PBEsol gives a (001)-oriented SrTiO$_{3}$/LaAlO$_{3}$ perovskite superlattice (2 and 2 cation planes in turn, stress-free, space group P4bm, pseudocubic axes a ≤ b, single domain at 0 K and fixed strain) (remark: the same calculation in r2SCAN+rVV10 missed its lab check; its symmetry isn't settled; omits the quantum motion that keeps real SrTiO3 non-polar) a lower bound on the mean static permittivity of 58, a static permittivity ε$_{⊥}$ perpendicular to the layers of 32.6, a lower bound on the static permittivity along a of 70, a lower bound on the static permittivity along b of 70 and an ε$_{c}$(0) of 32.6. PBEsol predicts that the layered Ruddlesden-Popper perovskite Sr$_{4}$Ti$_{3}$O$_{10}$ ((001) film clamped to the lattice of SrRuO3, space group Cmc21, the ideal Ruddlesden-Popper cell's axes a ≤ b, single domain at 0 K and fixed strain) (remark: the same calculation in r2SCAN+rVV10 missed its lab check; functionals disagree on whether it's polar; the cell is polar, so this may be a frozen ferroelectric's response; its symmetry isn't settled) has a lower bound on the mean static permittivity of 940, a static dielectric constant ε$_{s}$ normal to the film plane of 38.4, a lower bound on the static permittivity along a of 1400, a lower bound on the static permittivity along b of 1400 and an ε$_{c}$(0) of 38.4. r2SCAN+rVV10 with PBEsol's Born charges and ε∞ gives SrTiO$_{3}$ (perovskite) (film with 0% biaxial strain in the (111) plane, R3c symmetry, pseudocubic frame with a ≤ b ≤ c, single-domain state at constant strain and 0 K) (remark: this method missed its lab check; functionals disagree over twofold along one direction; functionals disagree on whether it's polar; the cell is polar, so this may be a frozen ferroelectric's response; its symmetry isn't settled; omits the quantum motion that keeps real SrTiO3 non-polar) a lower bound on the mean static permittivity of 410, a static dielectric constant ε$_{s}$ normal to the film plane of 341, a lower bound on the static permittivity along a of 470, a lower bound on the static permittivity along b of 380 and a lower bound on the static permittivity along c of 380.